Computed values

crystal; space group; functional; ⟨d_NN⟩ (Sn site, 4-fold coordination) [Å]
ordered Sn0.5Si0.5O2; C2, No. 5; PBEsol; 1.950